Relaxed structures from a DFT study of interstitial N at the perfect basal screw dislocation in GaN (P63mc)

They can include metastable forms and reference structures, such as a clean host or a free molecule. Learned potentials proposed many of the starting structures, and made any amorphous part.

The defect in the perfect supercell (Ga288N289, charge -3), relaxed in r2SCAN:
577
Lattice="16.5425 -15.5511 0 16.5425 15.5511 0 0 0 12.7345" pbc="T T T"
N 18.4 -13.632 0
N 20.333 -11.021 0.05
Ga 12.771 -10.366 0.033
N 12.834 -8.413 0.008
N 23.911 -8.417 0.004
Ga 9.178 -7.779 0.003
Ga 14.693 -7.791 0.001
Ga 20.275 -7.729 0.021
N 9.183 -5.826 0.002
N 14.698 -5.836 0.003
N 20.251 -5.787 0.002
N 25.743 -5.827 0.003
Ga 7.347 -5.189 0.002
Ga 12.866 -5.196 -0.001
Ga 23.904 -5.186 0.002
N 7.349 -3.236 0.001
N 12.864 -3.241 0.001
N 23.898 -3.232 0.002
N 29.403 -3.246 0.003
Ga 3.677 -2.602 0.001
Ga 9.188 -2.598 0.001
Ga 20.213 -2.608 0.002
Ga 25.735 -2.597 0.002
N 3.683 -0.654 0.001
N 14.704 -0.655 -0.001
N 31.228 -0.674 0.02
N 9.19 -0.645 0.002
N 20.216 -0.649 0.002
N 25.73 -0.645 0.002
Ga 1.843 -0.021 0.005
Ga 7.352 -0.004 0.001
Ga 12.868 -0.014 0.001
Ga 18.378 -0.016 0
Ga 23.893 -0.003 0.002
Ga 29.398 -0.009 0.004
N 7.358 1.948 0.001
N 12.868 1.941 0.001
N 18.377 1.94 0.001
N 23.884 1.948 0.002
N 29.375 1.937 0.008
Ga 3.684 2.588 0.002
Ga 9.195 2.585 0.002
Ga 14.706 2.578 0.001
Ga 20.213 2.581 0.001
Ga 25.722 2.586 0.003
N 9.208 4.538 0.002
N 14.709 4.533 0.001
N 20.212 4.535 0.002
N 25.708 4.54 0.007
Ga 7.37 5.18 0.003
Ga 12.873 5.173 0.001
Ga 18.377 5.173 0.001
Ga 23.876 5.178 0.003
N 12.872 7.126 0.001
N 18.378 7.127 0.001
N 23.882 7.131 0.002
Ga 9.202 7.77 0.002
Ga 14.708 7.766 0.001
Ga 20.214 7.768 0.001
N 14.707 9.718 0.002
N 20.217 9.721 0.002
Ga 12.867 10.355 0.002
Ga 18.379 10.359 0.002
N 18.38 12.31 0.002
Ga 14.698 12.936 0.009
N 14.554 -11.026 0.072
Ga 18.555 -10.255 0.134
N 18.466 -8.303 0.119
N 15.626 -13.599 1.585
Ga 17.466 -12.944 1.558
N 11.887 -11.015 1.626
N 17.482 -10.991 1.582
Ga 15.622 -10.375 1.56
Ga 21.205 -10.364 1.626
N 10.09 -8.416 1.597
N 15.629 -8.416 1.59
N 21.181 -8.409 1.612
Ga 11.931 -7.776 1.599
Ga 23.005 -7.772 1.603
Ga 17.463 -7.739 1.626
N 6.428 -5.828 1.594
N 11.939 -5.824 1.595
N 17.453 -5.795 1.61
N 22.991 -5.818 1.597
Ga 10.104 -5.188 1.594
Ga 15.616 -5.188 1.592
Ga 21.149 -5.173 1.6
Ga 26.659 -5.188 1.594
N 4.593 -3.238 1.595
N 10.106 -3.236 1.593
N 15.618 -3.235 1.593
N 21.143 -3.223 1.598
N 26.653 -3.236 1.594
Ga 6.431 -2.596 1.593
Ga 11.947 -2.602 1.592
Ga 17.463 -2.614 1.585
Ga 22.98 -2.593 1.594
Ga 28.49 -2.598 1.595
N 0.916 -0.651 1.596
N 17.461 -0.654 1.591
N 6.435 -0.645 1.594
N 11.947 -0.648 1.593
N 22.975 -0.641 1.594
N 28.482 -0.647 1.599
Ga 4.596 -0.004 1.594
Ga 10.11 -0.008 1.593
Ga 15.623 -0.017 1.591
Ga 21.134 -0.009 1.592
Ga 26.646 -0.005 1.595
Ga 32.166 -0.001 1.589
N 4.606 1.944 1.598
N 10.114 1.945 1.593
N 15.623 1.939 1.592
N 21.131 1.945 1.593
N 26.634 1.945 1.597
Ga 6.442 2.586 1.596
Ga 11.951 2.581 1.592
Ga 17.459 2.579 1.592
Ga 22.968 2.585 1.594
Ga 28.472 2.586 1.598
N 6.486 4.537 1.611
N 11.958 4.535 1.593
N 17.46 4.534 1.592
N 22.962 4.539 1.596
Ga 10.122 5.176 1.594
Ga 15.625 5.173 1.592
Ga 21.127 5.176 1.594
Ga 26.613 5.181 1.608
N 10.12 7.13 1.594
N 15.625 7.127 1.593
N 21.13 7.13 1.594
Ga 11.956 7.767 1.594
Ga 17.462 7.767 1.593
Ga 22.967 7.771 1.594
N 11.953 9.72 1.596
N 17.463 9.719 1.594
Ga 15.625 10.356 1.595
Ga 21.134 10.362 1.594
N 15.624 12.305 1.597
Ga 17.46 12.951 1.595
N 18.377 -13.591 3.175
Ga 14.708 -12.956 3.178
N 14.708 -11.004 3.18
N 20.231 -11.003 3.189
Ga 12.864 -10.376 3.183
Ga 18.384 -10.362 3.192
N 12.86 -8.42 3.184
N 18.39 -8.409 3.203
N 23.92 -8.416 3.193
Ga 9.179 -7.779 3.189
Ga 14.703 -7.786 3.18
Ga 20.228 -7.775 3.186
N 9.183 -5.826 3.186
N 14.699 -5.83 3.186
N 20.224 -5.819 3.185
N 25.744 -5.825 3.187
Ga 7.347 -5.187 3.186
Ga 12.863 -5.192 3.186
Ga 18.384 -5.176 3.188
Ga 23.905 -5.184 3.188
N 7.349 -3.235 3.185
N 12.864 -3.238 3.185
N 18.384 -3.225 3.188
N 23.899 -3.231 3.186
N 29.412 -3.236 3.185
Ga 3.673 -2.593 3.185
Ga 9.188 -2.598 3.185
Ga 14.703 -2.601 3.184
Ga 20.22 -2.592 3.187
Ga 25.736 -2.595 3.186
N 3.673 -0.642 3.185
N 9.191 -0.646 3.186
N 14.704 -0.647 3.185
N 20.217 -0.64 3.186
N 25.729 -0.643 3.188
N 31.247 -0.641 3.185
Ga 1.835 0.008 3.181
Ga 7.353 -0.005 3.186
Ga 12.867 -0.011 3.184
Ga 18.377 -0.012 3.183
Ga 23.892 -0.004 3.186
Ga 29.41 -0.001 3.184
N 7.361 1.946 3.188
N 12.869 1.943 3.184
N 18.376 1.943 3.184
N 23.884 1.948 3.187
N 29.408 1.951 3.184
Ga 3.676 2.593 3.182
Ga 9.198 2.584 3.186
Ga 14.706 2.58 3.183
Ga 20.212 2.583 3.184
Ga 25.722 2.587 3.189
N 9.216 4.537 3.191
N 14.711 4.533 3.184
N 20.21 4.536 3.185
N 25.705 4.539 3.197
Ga 7.384 5.181 3.196
Ga 12.876 5.174 3.184
Ga 18.375 5.174 3.185
Ga 23.875 5.179 3.19
N 12.874 7.127 3.184
N 18.377 7.127 3.185
N 23.883 7.133 3.187
Ga 9.209 7.773 3.188
Ga 14.709 7.767 3.185
Ga 20.213 7.769 3.185
N 14.708 9.719 3.187
N 20.216 9.722 3.186
Ga 12.872 10.363 3.185
Ga 18.379 10.362 3.186
N 18.379 12.314 3.186
Ga 14.707 12.958 3.185
N 15.622 -13.597 4.777
Ga 17.463 -12.959 4.777
N 11.942 -11.009 4.777
N 17.463 -11.007 4.777
Ga 15.622 -10.37 4.777
Ga 21.15 -10.366 4.777
N 10.101 -8.419 4.777
N 15.623 -8.414 4.777
N 21.154 -8.412 4.777
Ga 11.944 -7.784 4.777
Ga 17.464 -7.772 4.777
Ga 22.989 -7.777 4.777
N 6.427 -5.826 4.777
N 11.941 -5.83 4.777
N 17.462 -5.818 4.777
N 22.984 -5.823 4.777
Ga 10.105 -5.19 4.777
Ga 15.622 -5.192 4.777
Ga 21.142 -5.186 4.777
Ga 26.662 -5.186 4.777
N 4.592 -3.234 4.777
N 10.107 -3.236 4.777
N 15.622 -3.236 4.777
N 21.141 -3.232 4.777
N 26.657 -3.234 4.777
Ga 6.429 -2.595 4.777
Ga 11.946 -2.6 4.777
Ga 17.46 -2.595 4.777
Ga 22.977 -2.595 4.777
Ga 28.494 -2.593 4.777
N 0.92 -0.637 4.777
N 6.431 -0.643 4.777
N 11.948 -0.647 4.777
N 17.459 -0.643 4.777
N 22.972 -0.642 4.777
N 28.49 -0.641 4.777
Ga 4.592 0.001 4.777
Ga 10.111 -0.008 4.777
Ga 15.621 -0.009 4.777
Ga 21.134 -0.004 4.777
Ga 26.652 -0.003 4.777
Ga 32.166 0.003 4.777
N 10.117 1.944 4.777
N 15.622 1.944 4.777
N 21.129 1.948 4.777
N 26.648 1.95 4.777
N 4.596 1.953 4.777
Ga 6.436 2.589 4.777
Ga 11.954 2.582 4.777
Ga 17.459 2.58 4.777
Ga 22.965 2.586 4.777
Ga 28.49 2.589 4.777
N 6.449 4.543 4.777
N 11.965 4.534 4.777
N 17.46 4.534 4.777
N 22.956 4.539 4.777
Ga 10.133 5.178 4.777
Ga 15.625 5.173 4.777
Ga 21.123 5.177 4.777
Ga 26.645 5.178 4.777
N 10.128 7.131 4.777
N 15.625 7.126 4.777
N 21.128 7.13 4.777
Ga 11.961 7.77 4.777
Ga 17.461 7.768 4.777
Ga 22.965 7.772 4.777
N 11.956 9.723 4.777
N 17.462 9.721 4.777
Ga 15.626 10.364 4.777
Ga 21.133 10.364 4.777
N 15.625 12.316 4.777
Ga 17.462 12.962 4.777
N 18.377 -13.591 6.378
Ga 14.708 -12.956 6.375
N 14.708 -11.004 6.373
N 20.231 -11.003 6.364
Ga 12.864 -10.376 6.371
Ga 18.384 -10.362 6.362
N 12.86 -8.42 6.37
N 18.39 -8.409 6.35
N 23.92 -8.416 6.36
Ga 9.179 -7.779 6.365
Ga 14.703 -7.786 6.373
Ga 20.228 -7.775 6.368
N 9.183 -5.826 6.367
N 14.699 -5.83 6.367
N 20.224 -5.819 6.369
N 25.744 -5.825 6.367
Ga 7.347 -5.187 6.368
Ga 12.863 -5.192 6.367
Ga 18.384 -5.176 6.366
Ga 23.905 -5.184 6.366
N 7.349 -3.235 6.368
N 12.864 -3.238 6.368
N 18.384 -3.225 6.365
N 23.899 -3.231 6.367
N 29.412 -3.236 6.368
Ga 3.673 -2.593 6.368
Ga 9.188 -2.598 6.368
Ga 14.703 -2.601 6.369
Ga 20.22 -2.592 6.366
Ga 25.736 -2.595 6.367
N 3.673 -0.642 6.369
N 9.191 -0.646 6.368
N 14.704 -0.647 6.369
N 20.217 -0.64 6.368
N 25.729 -0.643 6.366
N 31.247 -0.641 6.368
Ga 1.835 0.008 6.372
Ga 7.353 -0.005 6.367
Ga 12.867 -0.011 6.369
Ga 18.377 -0.012 6.371
Ga 23.892 -0.004 6.367
Ga 29.41 -0.001 6.37
N 7.361 1.946 6.365
N 12.869 1.943 6.369
N 18.376 1.943 6.369
N 23.884 1.948 6.366
N 29.408 1.951 6.37
Ga 3.676 2.593 6.372
Ga 9.198 2.584 6.367
Ga 14.706 2.58 6.37
Ga 20.212 2.583 6.369
Ga 25.722 2.587 6.365
N 9.216 4.537 6.363
N 14.711 4.533 6.37
N 20.21 4.536 6.369
N 25.706 4.539 6.356
Ga 7.384 5.181 6.357
Ga 12.876 5.174 6.37
Ga 18.375 5.174 6.369
Ga 23.876 5.179 6.363
N 12.874 7.127 6.369
N 18.377 7.127 6.368
N 23.883 7.133 6.366
Ga 9.209 7.773 6.365
Ga 14.709 7.767 6.368
Ga 20.213 7.769 6.368
N 14.708 9.719 6.367
N 20.216 9.722 6.368
Ga 12.872 10.363 6.369
Ga 18.379 10.362 6.368
N 18.379 12.314 6.367
Ga 14.707 12.958 6.368
N 11.887 -11.015 7.927
Ga 21.205 -10.364 7.927
N 21.181 -8.409 7.941
Ga 17.463 -7.739 7.927
N 17.453 -5.795 7.944
N 6.486 4.537 7.943
Ga 26.613 5.181 7.946
N 15.626 -13.6 7.968
Ga 17.466 -12.944 7.996
N 17.482 -10.991 7.972
Ga 15.622 -10.375 7.993
N 10.09 -8.416 7.956
N 15.629 -8.416 7.963
Ga 11.931 -7.776 7.954
Ga 23.005 -7.772 7.95
N 6.428 -5.828 7.96
N 11.939 -5.824 7.958
N 22.991 -5.818 7.957
Ga 10.104 -5.188 7.96
Ga 15.616 -5.188 7.961
Ga 21.149 -5.173 7.954
Ga 26.659 -5.188 7.96
N 4.593 -3.238 7.958
N 10.106 -3.236 7.96
N 15.618 -3.235 7.96
N 21.143 -3.223 7.955
N 26.653 -3.236 7.959
Ga 6.431 -2.596 7.96
Ga 11.947 -2.602 7.961
Ga 17.463 -2.614 7.968
Ga 22.98 -2.593 7.96
Ga 28.49 -2.598 7.958
N 0.916 -0.651 7.958
N 17.461 -0.654 7.962
N 6.435 -0.645 7.96
N 11.947 -0.648 7.961
N 22.975 -0.641 7.96
N 28.482 -0.648 7.955
Ga 4.596 -0.004 7.959
Ga 10.11 -0.008 7.96
Ga 15.624 -0.017 7.963
Ga 21.134 -0.009 7.962
Ga 26.646 -0.005 7.958
Ga 32.165 -0.002 7.965
N 4.606 1.944 7.955
N 10.114 1.945 7.96
N 15.623 1.939 7.961
N 21.131 1.945 7.96
N 26.634 1.945 7.956
Ga 6.442 2.586 7.957
Ga 11.951 2.581 7.961
Ga 17.459 2.579 7.962
Ga 22.968 2.585 7.959
Ga 28.472 2.586 7.955
N 11.958 4.535 7.96
N 17.46 4.534 7.961
N 22.962 4.539 7.957
Ga 10.122 5.176 7.96
Ga 15.625 5.173 7.961
Ga 21.127 5.176 7.96
N 10.12 7.13 7.959
N 15.625 7.127 7.96
N 21.13 7.13 7.959
Ga 11.956 7.767 7.96
Ga 17.462 7.767 7.96
Ga 22.967 7.771 7.959
N 11.953 9.72 7.958
N 17.463 9.719 7.96
Ga 15.625 10.356 7.958
Ga 21.134 10.362 7.959
N 15.624 12.305 7.955
Ga 17.46 12.951 7.959
Ga 18.555 -10.255 9.42
N 18.466 -8.304 9.435
N 14.555 -11.026 9.482
N 20.333 -11.021 9.504
Ga 12.771 -10.366 9.521
N 12.834 -8.413 9.545
N 23.911 -8.417 9.55
Ga 20.275 -7.729 9.533
N 31.228 -0.674 9.534
Ga 1.843 -0.021 9.548
Ga 29.398 -0.009 9.549
N 29.375 1.937 9.545
Ga 25.722 2.586 9.55
N 25.708 4.54 9.546
Ga 14.698 12.936 9.544
N 18.4 -13.632 9.553
Ga 14.68 -12.97 9.555
Ga 9.178 -7.779 9.55
Ga 14.693 -7.791 9.553
N 9.183 -5.826 9.552
N 14.698 -5.836 9.55
N 20.251 -5.787 9.551
N 25.743 -5.828 9.551
Ga 7.347 -5.189 9.552
Ga 12.866 -5.196 9.554
Ga 18.372 -5.241 9.577
Ga 23.904 -5.186 9.551
N 18.381 -3.26 9.555
N 7.349 -3.236 9.552
N 12.863 -3.241 9.552
N 23.898 -3.232 9.552
N 29.403 -3.246 9.55
Ga 3.677 -2.602 9.552
Ga 9.188 -2.598 9.552
Ga 14.707 -2.613 9.559
Ga 20.213 -2.608 9.551
Ga 25.735 -2.597 9.552
N 3.683 -0.654 9.553
N 14.704 -0.655 9.555
N 9.19 -0.645 9.552
N 20.216 -0.649 9.551
N 25.73 -0.645 9.551
Ga 7.352 -0.004 9.552
Ga 12.868 -0.014 9.553
Ga 18.378 -0.016 9.554
Ga 23.893 -0.003 9.552
N 7.358 1.948 9.552
N 12.868 1.941 9.552
N 18.377 1.94 9.552
N 23.884 1.948 9.551
Ga 3.684 2.588 9.551
Ga 9.195 2.585 9.552
Ga 14.706 2.578 9.553
Ga 20.213 2.581 9.553
N 9.208 4.538 9.552
N 14.709 4.533 9.553
N 20.212 4.535 9.552
Ga 7.37 5.18 9.551
Ga 12.873 5.173 9.553
Ga 18.377 5.173 9.553
Ga 23.876 5.178 9.55
N 12.872 7.126 9.552
N 18.378 7.127 9.552
N 23.882 7.131 9.551
Ga 9.202 7.77 9.552
Ga 14.708 7.766 9.552
Ga 20.214 7.768 9.552
N 14.707 9.718 9.551
N 20.217 9.721 9.552
Ga 12.867 10.355 9.552
Ga 18.379 10.359 9.552
N 18.38 12.31 9.551
N 15.517 -13.708 11.144
Ga 17.377 -13.109 11.144
N 16.901 -11.359 11.146
N 11.898 -11.011 11.144
Ga 15.345 -10.413 11.144
Ga 21.153 -10.368 11.144
N 17.905 -10.316 11.144
N 15.557 -8.471 11.144
N 10.088 -8.418 11.144
N 21.151 -8.407 11.144
Ga 17.497 -8.091 11.144
Ga 11.931 -7.78 11.144
Ga 22.99 -7.78 11.144
N 17.464 -5.929 11.144
N 6.429 -5.829 11.144
N 11.938 -5.826 11.144
N 22.993 -5.823 11.144
Ga 10.104 -5.189 11.144
Ga 15.656 -5.24 11.144
Ga 21.158 -5.166 11.144
Ga 26.657 -5.19 11.144
N 15.627 -3.263 11.144
N 4.595 -3.242 11.144
N 10.105 -3.236 11.144
N 21.147 -3.218 11.144
N 26.652 -3.238 11.144
Ga 6.431 -2.597 11.144
Ga 11.946 -2.603 11.144
Ga 17.463 -2.62 11.144
Ga 22.981 -2.59 11.144
Ga 28.489 -2.602 11.144
N 0.909 -0.654 11.144
N 17.46 -0.657 11.144
N 28.484 -0.652 11.144
N 6.435 -0.645 11.144
N 11.946 -0.649 11.144
N 22.976 -0.639 11.144
Ga 32.124 -0.065 11.144
Ga 4.596 -0.004 11.144
Ga 10.11 -0.008 11.144
Ga 15.625 -0.017 11.144
Ga 21.133 -0.013 11.144
Ga 26.648 -0.006 11.144
N 4.606 1.947 11.144
N 10.113 1.945 11.144
N 15.623 1.939 11.144
N 21.131 1.943 11.144
N 26.633 1.946 11.144
Ga 6.439 2.593 11.144
Ga 11.951 2.581 11.144
Ga 17.46 2.579 11.144
Ga 22.967 2.584 11.144
Ga 28.473 2.584 11.144
N 6.46 4.545 11.144
N 11.957 4.534 11.144
N 17.461 4.533 11.144
N 22.962 4.538 11.144
Ga 10.12 5.176 11.144
Ga 15.625 5.172 11.144
Ga 21.128 5.176 11.144
Ga 26.615 5.179 11.144
N 10.119 7.129 11.144
N 15.625 7.126 11.144
N 21.13 7.129 11.144
Ga 11.954 7.766 11.144
Ga 17.461 7.766 11.144
Ga 22.968 7.769 11.144
N 11.951 9.717 11.144
N 17.462 9.719 11.144
Ga 15.624 10.357 11.144
Ga 21.135 10.359 11.144
N 15.619 12.308 11.144
Ga 17.459 12.948 11.144
Ga 14.68 -12.97 12.733
Ga 18.372 -5.241 12.711
N 18.381 -3.26 12.732
Ga 14.707 -2.613 12.728
